Simulation summary

Task: estimate the r2SCAN+rVV10 result for PH$_{3}$ on chlorinated m-HfO$_{2}$($\bar{1}$11) with 2.3 on-top and 6.9 bridge-bonded Cl per nm² (coverage 0.76 per nm², intact) (remark: not checked against measurements).
Answer: E$_{ads}$ (negative for stable adsorption) -0.23 eV

Q: What does r2SCAN meta-GGA give for an O atom (bonded to 1 In, 1 Ga and 1 Zn; 3.63 Å from the defect) at an O vacancy holding one H (charge +1; as H on metal; the missing O was bonded to 2 Ga and 1 Zn; nearest metals Ga at 1.9 Å, Zn at 2.7 Å, Ga at 3.1 Å, Zn at 3.2 Å and Ga at 3.3 Å) in low-density non-crystalline InGaZnO$_{4}$ (mass density 5.24 g/cm³) (remark: such values missed their lab check; a learned potential made the glass)?
A: The ¹⁷O quadrupolar coupling constant C_Q is 6.20 MHz and the asymmetry parameter of the nuclear quadrupole interaction is 0.31.

Task: estimate the r2SCAN+rVV10 result for methoxo(methyl)bis(methylcyclopentadienyl)hafnium adsorbed on a full inhibitor layer of (dimethylamino)trimethylsilane (bound by SiMe3(NMe2) + H* → SiC3H9* + C2H7N; 2.8 per nm²), less one molecule per cell, on a-SiO$_{2}$ slab with 4.1 surface OH per nm² (1.45 nm² cell) (remark: one patch of a glass that a learned potential made; the slab has a lower form).
Answer: nearest-neighbor distance from the molecule's O to surface H 1.67 Å, vertical position of the precursor's Hf atom relative to the topmost non-hydrogen atom of the unperturbed layer, positive above 1.4 Å and Bader charge of the adsorbate 0.04 e

Task: estimate the r2SCAN+rVV10 result for (0001)-oriented β-Si$_{3}$N$_{4}$ whose surface, originally holding 6.0 F and 6.0 NH per nm², has lost 2.0 N/nm² and gained 3 F for every N lost (1.50 nm² cell) (remark: a rebuilt layer, which a real surface needn't reach).
Answer: avg. Bader partial charge, added F on 1 Si -0.86 e and mean F-Si bond distance for added F coordinated to 1 Si 1.576 Å

Q: What does HSE06 hybrid DFT give for Sb on B's site in h-BN (space group P63/mmc) (remark: the host's gap may be too narrow)?
A: The transition level ε(+/2+) measured from the VBM is 0.39 eV, the transition level ε(+/2+) measured down from the CBM is 5.12 eV, the transition level ε(0/+) measured from the VBM is 0.70 eV, the transition level ε(0/+) measured down from the CBM is 4.82 eV, the transition level ε(2−/0) measured from the VBM is 4.94 eV and the transition level ε(2−/0) measured down from the CBM is 0.58 eV.

Task: estimate the harmonic transition-state theory on r2SCAN+rVV10//rev-vdW-DF2 result for the reaction Cu(hfac)2* → Cu(hfac)* + hfac* on Al-terminated θ-CuAl2(001) precovered with 1.1 hfac per nm² (1.83 nm² cell, hfac: hexafluoroacetylacetonate) (remark: the same calculation in rev-vdW-DF2 missed its lab check on clean surfaces' barriers; the layer rearranges into a higher form than its reference, and a lower one may exist; only an estimate, as no saddle converged; may be too fast, as any rise to the separated fragments isn't counted).
Answer: log10(s$_{r}$) at 300 °C, with s$_{r}$ the reactive sticking coefficient without blocking by the layer 0.0

Task: estimate the rev-vdW-DF2 result for the reaction Ru(dmbd)(CO)3* + O* → Ru(dmbd)(CO)2* + CO2* on Ru(0001) precovered with 5.0 O per nm² (1.59 nm² cell, dmbd: 2,3-dimethylbutadiene) (remark: this method missed its lab check on clean surfaces' barriers; only an estimate, as no saddle converged).
Answer: activation energy relative to the separately adsorbed reactants 1.92 eV

Q: What does HISS give for V_O plus 2 N replacing 2 neighboring O, near the a-HfO$_{2}$/a-InGaZn$_{4}$O$_{7}$ heterointerface (0.6 Å into the amorphous InGaZn4O7 from interface 1) (remark: one site in one model; one charge is only metastable; the glass itself may hold the carrier; the defect moves or rebonds away from this site; includes a wider rearrangement of the stack; the same calculation in HSE06 missed its lab check)?
A: The defect level (+2/+1) above E$_{V}$ of a-InGaZn$_{4}$O$_{7}$ is 3.60 eV.